Computed values

According to r2SCAN+rVV10, KSr2AcSe4 (P2/m) has a calculated energy band gap of 1.90 eV.